With r2SCAN meta-GGA, we obtain for EuCr2As2 in I4/mmm a product of resistivity and electron mean free path along the least favourable axis of 38.4 ×10⁻¹⁶ Ω m².
Calculations on GeTe3 in Pmm2 with r²SCAN+rVV10 yield a product of resistivity and electron mean free path along the least favourable axis of 14.5 ×10⁻¹⁶ Ω m².
With r2SCAN meta-GGA, we obtain for RuSc3Te2Zr3 in P-62m a product of resistivity and electron mean free path along the least favourable axis of 84.4 ×10⁻¹⁶ Ω m².
With r2SCAN meta-GGA, we obtain for CeGa2Zn2 in I4/mmm a product of resistivity and electron mean free path along the least favourable axis of 17.5 ×10⁻¹⁶ Ω m².
With r2SCAN meta-GGA, we obtain for InRh5V4 in P4/mmm a product of resistivity and electron mean free path along the least favourable axis of 18.9 ×10⁻¹⁶ Ω m².
Calculations on AlAu2Mg3Y3 in P-62m with r2SCAN meta-GGA yield a product of resistivity and electron mean free path along the least favourable axis of 22.7 ×10⁻¹⁶ Ω m².
Calculations on BiS2Sc in P2/c with r²SCAN+rVV10 yield a product of resistivity and electron mean free path along the least favourable axis of 807 ×10⁻¹⁶ Ω m².
With r²SCAN+rVV10, we obtain for Te2Y3Zn in Immm a product of resistivity and electron mean free path along the least favourable axis of 32.1 ×10⁻¹⁶ Ω m².
Calculations on MoPd3 in I4/mmm with r2SCAN meta-GGA yield a product of resistivity and electron mean free path along the least favourable axis of 22.4 ×10⁻¹⁶ Ω m² and a current spin polarization of 10 %.
With r2SCAN meta-GGA, we obtain for MgSc2Zr2 in P-3m1 a product of resistivity and electron mean free path along the least favourable axis of 164 ×10⁻¹⁶ Ω m².
With r2SCAN meta-GGA, we obtain for Pd4YZn3 in R-3m a product of resistivity and electron mean free path along the least favourable axis of 17.4 ×10⁻¹⁶ Ω m².
Calculations on FeSi3 in P2_1/m with r2SCAN meta-GGA yield a product of resistivity and electron mean free path along the least favourable axis of 125 ×10⁻¹⁶ Ω m².
Calculations on ZrCoNiSi2 in I-4m2 with r2SCAN meta-GGA yield a product of resistivity and electron mean free path along the least favourable axis of 25.4 ×10⁻¹⁶ Ω m².
With r²SCAN+rVV10, we obtain for S4VZr in C2/m a product of resistivity and electron mean free path along the least favourable axis of 459 ×10⁻¹⁶ Ω m² and a current spin polarization of 100 %.
Calculations on Sc3Co2Ge3 in Cmcm with r2SCAN meta-GGA yield a product of resistivity and electron mean free path along the least favourable axis of 108 ×10⁻¹⁶ Ω m².
With r2SCAN meta-GGA, we obtain for Fe4GaY4 in C2/m a product of resistivity and electron mean free path along the least favourable axis of 40.9 ×10⁻¹⁶ Ω m².
With r2SCAN meta-GGA, we obtain for IrZn8 in I4/mmm a product of resistivity and electron mean free path along the least favourable axis of 11.1 ×10⁻¹⁶ Ω m².
Calculations on CaRhO3 in P21/m with r2SCAN meta-GGA yield a product of resistivity and electron mean free path along the least favourable axis of 300 ×10⁻¹⁶ Ω m² and a current spin polarization of -100 %.
Calculations on La2PdRh3Sn4 in P-4m2 with r2SCAN meta-GGA yield a product of resistivity and electron mean free path along the least favourable axis of 40.7 ×10⁻¹⁶ Ω m².
Calculations on Al2Zr3 in P4_2/mnm with r2SCAN meta-GGA yield a product of resistivity and electron mean free path along the least favourable axis of 24.1 ×10⁻¹⁶ Ω m².
Calculations on ScZr2P in Cmcm with r2SCAN meta-GGA yield a product of resistivity and electron mean free path along the least favourable axis of 58.3 ×10⁻¹⁶ Ω m².
Calculations on NbPTi in Pnma with r2SCAN meta-GGA yield a product of resistivity and electron mean free path along the least favourable axis of 21.5 ×10⁻¹⁶ Ω m².
Calculations on Ag8Cu4La in I4/mmm with r2SCAN meta-GGA yield a product of resistivity and electron mean free path along the least favourable axis of 22.1 ×10⁻¹⁶ Ω m².
Calculations on AsCaNi in I4_1md with r2SCAN meta-GGA yield a product of resistivity and electron mean free path along the least favourable axis of 19.3 ×10⁻¹⁶ Ω m².
Calculations on Ba4In3Ga in Pmm2 with r2SCAN meta-GGA yield a product of resistivity and electron mean free path along the least favourable axis of 212 ×10⁻¹⁶ Ω m².
With r2SCAN meta-GGA, we obtain for EuAg5 in P6/mmm a product of resistivity and electron mean free path along the least favourable axis of 16.5 ×10⁻¹⁶ Ω m² and a current spin polarization of -14 %.
Calculations on ScCoGa in C2/m with r2SCAN meta-GGA yield a product of resistivity and electron mean free path along the least favourable axis of 43.2 ×10⁻¹⁶ Ω m².
With r2SCAN meta-GGA, we obtain for FePdRh2 in R-3m a product of resistivity and electron mean free path along the least favourable axis of 11.2 ×10⁻¹⁶ Ω m² and a current spin polarization of 14 %.
With r²SCAN+U, we obtain for CaNiO4Rh in C2/c a product of resistivity and electron mean free path along the least favourable axis of 291 ×10⁻¹⁶ Ω m² and a current spin polarization of 100 %.
Calculations on PdSr3Zn3 in C2/m with r2SCAN meta-GGA yield a product of resistivity and electron mean free path along the least favourable axis of 41.7 ×10⁻¹⁶ Ω m².
With r2SCAN meta-GGA, we obtain for NbW2 in I4/mmm a product of resistivity and electron mean free path along the least favourable axis of 11.6 ×10⁻¹⁶ Ω m².
With r2SCAN meta-GGA, we obtain for Ni2ScSi2 in I4/mmm a product of resistivity and electron mean free path along the least favourable axis of 11.4 ×10⁻¹⁶ Ω m².